Calculated properties

At the PBEsol level, a Li dopant on a Mg site (Li_Mg) in MgCe2Si2 [P4/mbm, tetragonal] (1 in 6) shows a ΔE_sub of 0.32 eV.
According to PBEsol, As substituting for Te (site 3 of 3) in Pb2SeTe [Pm] (1 in 6) (remark: doubtful) has a ΔE_sub of 0.96 eV.
At the r²SCAN+rVV10 level, Fe substituting for Mo (site 4 of 4) in Mo2S3Te [Pmm2] (1 in 8) shows a ΔE_sub of 3.15 eV.
According to r2SCAN, Ti substituting for Sc in ScRhGe [Pnma] (1 in 8) has a ΔE_sub of 0.86 eV.
According to HSE06, a Zn dopant on an Al site (Zn_Al) in NbRu3Al2 [P4/mmm, tetragonal] (1 in 8) (remark: doubtful) has a ΔE_sub of 1.82 eV.
At the OFR2 level, a Hf dopant on a Nb site (Hf_Nb) (site 1 of 2) in niobium diselenide [P6_3/mmc, hexagonal] (1 in 12) (remark: doubtful: it includes the strain energy of another functional's geometry) shows a ΔE_sub of -1.19 eV.
According to r2SCAN, Sb substituting for Si in Ti3C2Si [P63/mmc] (1 in 8) has a ΔE_sub of 0.39 eV.
At the SevenNet-l3i5+D3(BJ) (machine-learned potential) level, an I dopant on a S site (I_S) (next to 1 Hf and 2 Sn) in HfSn3S2Se6 [Pm, monoclinic] (1 in 4) shows a ΔE_sub of -0.07 eV.